Calculated properties

* intact N site in the near-interface region of Si4O5N2 on Si(001), 0.6 Å into the Si from interface 1, total charge +1, reaction: H in a bond of the channel → H on the interface's N: r²SCAN + transition-state theory with a kT/h prefactor (remark: one path at one site in one model; the products have a lower arrangement; not checked against measurements) log10(k_reverse [s⁻¹]) at 125 °C, incl. ZPE 1.4, log10(k_reverse [s⁻¹]) at 400 °C, incl. ZPE 6.4
* Al3Sc (Pm-3m, #221), randomly distributed substitutional Re on Al sites, defect-to-lattice-site ratio 2.9:100, corresponding to 4% of the aluminum positions: r²SCAN on PBEsol geometries electronic density of states at the Fermi energy, N(EF) 0.35 states/(eV atom)
* shorted ferroelectric capacitor with P4mm KNbO3(001) meeting the terminal Co plane of CoAl(001) at both interfaces, 16 cation planes thick, ending in NbO2 below and KO above, CsCl-type CoAl strained to fit the film, abrupt single-domain model, polarized toward the top interface, reached by spontaneous reversal from the opposite polarity: spin-polarized r²SCAN+rVV10 on geometries relaxed without spin (remark: the same calculation in HSE06 missed its lab check; sensitive to the k-mesh; carriers spilled into the film in r2SCAN+rVV10, so barriers and fields reflect a pinned band edge, not the interface) EC − EF at the interface that the polarisation points away from 0.42 eV, n-type SBH (polarization into the interface) -0.24 eV, Schottky barrier for holes ΦBp (P away from the contact) 1.56 eV, p-type SBH (polarization into the interface) 2.22 eV
* initially unpassivated silver (111) surface with fluorine adsorbed to an areal density of 20.8 atoms/nm², reaction F(g) → F(surface), periodic surface cell, 0.86 nm² in area: r²SCAN+rVV10 (remark: this method missed its lab check; a rebuilt layer, which a real surface needn't reach) mean energy change of the reaction on going from zero to this coverage -3.47 eV
* non-crystalline In-Zn oxide of metal composition In:Zn = 1:2, In atom (bonded to 5 O; 3.37 Å from the defect) at interstitial H (charge +1; as a hydroxyl; nearest metals Zn at 2.5 Å, Zn at 2.5 Å, Zn at 2.7 Å, Zn at 2.7 Å and In at 2.8 Å): LAK on r²SCAN geometries (remark: such values missed their lab check, which had only other elements; a learned potential made the glass) C_Q (e²qQ/h) of ¹¹⁵In 238 MHz
* Si(111), with one OH on each top Si atom, after replacing 5.2 OH per nm² by Cl, removal of one surface atom as SiCl2(g), 1.15 nm² cell: rev-vdW-DF2//r²SCAN+rVV10 (remark: not checked against measurements; an upper bound) energy required for removal at the least strongly held site found, any ligands being taken from the surface 5.14 eV
* Si2N2O (Cmc21), N on O's site next to O on N's site, in its lowest form at each charge: DFT-HSE06 (remark: not checked against measurements) formation energy relative to the unstrained crystal at -1.5% hydrostatic volume strain, defect charge 0 -8 meV, formation energy relative to the unstrained crystal at +1.5% hydrostatic volume strain, defect charge 0 5 meV, formation enthalpy change of the defect in charge state 0 with -2% equibiaxial strain in the (001) plane 75 meV, formation enthalpy change of the defect in charge state 0 with +2% equibiaxial strain in the (001) plane -101 meV, change in defect formation energy at -1% strain under uniaxial stress along [100], charge state 0 63 meV, change in defect formation energy at +1% strain under uniaxial stress along [100], charge state 0 -64 meV
* clean Mo(110), band of the antisymmetric C-H stretch of CH3 bonded to In (2 modes per cell) at the reacting site after the step InMe3 → InMe2* + Me*, computational cell 1.1 nm² in area: r²SCAN+rVV10 (remark: such values missed their lab check in r2SCAN+rVV10; the product may have lower forms) intensity-weighted centroid of the harmonic frequencies 3126 cm⁻¹, fundamental frequency in the Morse oscillator model 2997 cm⁻¹, harmonic wavenumber with deuterium substituted for hydrogen 2315 cm⁻¹
* (0001)-oriented SiC (4H polytype) with one OH bonded to each uppermost silicon atom, band of the bend of OH bonded to Si (3 modes per cell) at the reacting site before the step O-H* + SiMe3(NMe2) → O-SiMe3* + HNMe2, computational cell 1.0 nm² in area: rev-vdW-DF2 (remark: not checked against measurements; an idealized termination) surface-normal component of the infrared intensity per cell 86 km/mol
* non-crystalline In-Zn oxide of metal composition In:Zn = 1:3, O atom (bonded to 5 Zn; to 4 Zn without the defect; 2.47 Å from the defect) at an O vacancy holding one H (charge -1; as H on metal; the missing O was bonded to 1 In and 3 Zn; nearest metals Zn at 1.3 Å, In at 2.0 Å, Zn at 2.1 Å, Zn at 2.3 Å and Zn at 3.1 Å): LAK on r²SCAN geometries (remark: such values missed their lab check; a learned potential made the glass; it may ionize in a larger cell; metals trap two of the electrons, and in HSE06 such forms are almost never as stable as charge +1) ¹⁷O quadrupole coupling constant (C_Q) -2.96 MHz
* non-crystalline In-Ga oxide of metal composition In:Ga = 1:5, Ga atom (bonded to 5 O; to 4 O without the defect; 3.80 Å from the defect) at an O vacancy holding one H (charge +1; as H on metal; the missing O was bonded to 3 Ga; nearest metals Ga at 1.8 Å, Ga at 2.0 Å, Ga at 2.1 Å, Ga at 3.1 Å and Ga at 3.6 Å): DFT-r2SCAN (remark: not checked against measurements; a learned potential made the glass; without the cell's charged background, about 0.2 eV higher per unit of positive charge; with the core hole its sign may differ) Ga 1s XPS binding energy shift (initial-state approximation) referenced to the mean of all Ga sites in the defect-free film -0.40 eV, initial-state contribution to the Ga 1s binding energy shift, referenced to the same atom with no defect present -0.15 eV
* reaction Cu(P(CH3)3)(Cp)* → Cu(cyclo[CCHCHCHCH])(P(CH3)3)* + H* on Al-terminated θ-CuAl2(001) precovered with 6.6 CH3 per nm², slab area 1.83 × 10⁻¹⁴ cm² per cell: harmonic transition-state theory on rev-vdW-DF2 (remark: this method missed its lab check on clean surfaces' barriers; the layer rearranges into a higher form than its reference, and a lower one may exist; may be too fast, as any rise to the separated fragments isn't counted) log10(reaction probability per collision from the gas) at 300 °C, site blocking by the layer ignored -8.9
* amorphous SiO2 surface with Si-CH3 species at an areal density of 4.1 nm⁻², O atom (in NO; bonded to N, and to Si of the surface) of reacted NO (turned into CH3NO (with CH3 from the slab, on Si)), coverage 0.69 × 10¹⁴ cm⁻²: r²SCAN ΔSCF on r²SCAN+rVV10 geometries (remark: its lab check passed, but had no case like this; one small patch, and a learned potential made the glass; other products may be lower) binding energy Eb of the oxygen 1s level with respect to the vacuum level of the surface without adsorbates (calibrated to one measured line) 538.28 eV, XPS chemical shift of O 1s from the substrate component 0.95 eV, initial-state component of the O 1s binding energy shift with respect to the substrate line 1.04 eV, ΔBE_final(O 1s) vs. substrate peak -0.09 eV
* W2N (I4_1/amd, #141), vanadium interstitial: optB86b-vdW on r²SCAN geometries (remark: not checked against measurements; the host's order may not be its lowest) dissolution energy of V, referenced to bulk V 5.73 eV
* amorphous oxide with a metal composition of In:Ga:Zn = 4:1:1, O atom (bonded to 3 In and 1 Zn at 1.99 to 2.23 Å), defect-free, melt-quenched sample 6: LAK on r²SCAN geometries (remark: such values missed their lab check; a learned potential made the glass) ¹⁷O quadrupole coupling constant (C_Q) -2.07 MHz
* CN adsorbed on the Si-terminated Mo3Si(110) surface precovered with 17.7 Si atoms/nm², slab area 1.35 × 10⁻¹⁴ cm² per cell: rev-vdW-DF2 (remark: the surface itself rearranges; the search may have missed a lower arrangement of the layer) smallest bond length between C of the adsorbate and Si of the surface 1.93 Å, smallest bond length between N of the adsorbate and Si of the surface 1.83 Å, r(C–N) within the adsorbate 1.42 Å
* Si-terminated C49-TiSi2(021) with Pd in place of one Si atom in the top plane, axis setting a < c < b: BEEF-vdW on rescaled rev-vdW-DF2 geometries (remark: the same calculation in rev-vdW-DF2 missed its lab check on pure metals; the real surface would probably be partly covered by its own adatoms; metastable, as the impurity lies lower away from the site) Pd_Si defect formation energy with chemical potentials from solid Pd and solid Si -0.26 eV, segregation energy relative to the equivalent site 5.4 Å below the surface (negative if this site is favored) -0.94 eV
* elementary step CH3CH2I* → CH2CH2I* + H* on CH2CHCHCH2-covered Ru(0001) with 2.0 preadsorbed CH2CHCHCH2 per nm², slab area 1.02 × 10⁻¹⁴ cm² per cell: harmonic transition-state theory on rev-vdW-DF2 (remark: this method missed its lab check on clean surfaces' barriers; any barrier to entering the layer is left out; the saddle is mainly another motion than the bond's breaking; further bonds break past the saddle) log10(reaction probability per collision from the gas) at 300 °C, site blocking by the layer ignored 0.0
* amorphous oxide with a metal composition of In:Ga:Zn = 1:4:1, Ga atom (neighbours O at 1.78, 1.86 and 1.89 Å; H at 1.53 Å; nearest metal Zn at 3.21 Å; 1.53 Å from the defect) at an O vacancy holding one H (charge -1; as H on metal; the missing O was bonded to 3 Ga; nearest metals Ga at 1.6 Å, Ga at 1.7 Å, Ga at 2.1 Å, Ga at 3.4 Å and Ga at 3.5 Å): LAK ΔSCF on r²SCAN geometries (remark: not checked against measurements; a learned potential made the glass; metals trap two of the electrons, and in HSE06 such forms are almost never as stable as charge +1; without the cell's charged background, about 0.2 eV higher per unit of positive charge) ΔBE(Ga 2p) relative to the Ga mean in the defect-free film -0.53 eV
* O vacancy with added N near the interface of orthorhombic Hf0.5Zr0.5O2(100) on amorphous SiO2, at a depth of 0.7 Å in orthorhombic Hf0.5Zr0.5O2, measured from interface 1: DFT-HSE06 (remark: one site in one model; the defect moves or rebonds away from this site; includes a wider rearrangement of the stack; its depth differs with its charge; this method missed its lab check) position of the +5/+4 level above the valence-band top of orthorhombic Hf0.5Zr0.5O2 1.78 eV
* gaseous MoCl4(thf)2⁺, doublet, cation of: tetrachlorobis(tetrahydrofuran)molybdenum: ωB97X-D3(BJ) Hirshfeld atomic charge of Mo 0.73 e, Hirshfeld partial charge on each chlorine atom -0.14 e, Hirshfeld charge on each tetrahydrofuran ligand 0.40 e, unpaired spin population on molybdenum from Hirshfeld analysis 0.77, integrated spin density on each Cl atom (Hirshfeld partitioning) 0.04, Hirshfeld spin population on each tetrahydrofuran ligand 0.01
* HfO2(001) (monoclinic, clean surface), surface O atom (bonded to 2 Hf, and to Ti of the adsorbate; 0.3 Å below the adsorbate-free surface's top heavy atom) beside intact adsorbed TiCl4, coverage 0.95 × 10¹⁴ cm⁻²: HSE06 ΔSCF on r²SCAN+rVV10 geometries (remark: its lab check passed, but had no case like this; the surface is metastable, as it has a lower form; at best metastable, as a reacted form is lower) binding energy Eb of the oxygen 1s level with respect to the vacuum level of the surface without adsorbates (calibrated to one measured line) 536.68 eV, XPS chemical shift of O 1s from the substrate component 0.63 eV
* the reaction TaF5* + Al* → TaF4* + AlF* on Al-terminated Al3Ta(110) precovered with 17.2 Al per nm², 1.4 nm² cell: rev-vdW-DF2 (remark: the barrier may be too low, as DFT didn't follow the whole path; DFT didn't follow the whole path) dTS(Ta-F), breaking bond 1.97 Å, dTS(F-Al), forming bond 2.38 Å, magnitude of the imaginary frequency at the transition state in the rigid-slab approximation 160 cm⁻¹, q_Bader(ads) at the TS -1.89 e, zero-point energy correction to the forward activation energy 0.00 eV
* gas-phase reaction W(CH3O)Cl4 + CH3OH → W(CH3O)2Cl3 + HCl: ωB97M-V//ωB97X-D3(BJ) (remark: this method missed its lab check on transition metals' reaction enthalpies; strong spin-orbit coupling is left out) 298 K reaction enthalpy -28.2 kJ/mol, reaction free energy ΔG at 100 °C and 1 bar -19.2 kJ/mol, reaction free energy ΔG at 200 °C and 1 bar -16.7 kJ/mol, reaction free energy ΔG at 300 °C and 1 bar -14.3 kJ/mol, reaction free energy ΔG at 400 °C and 1 bar -12.0 kJ/mol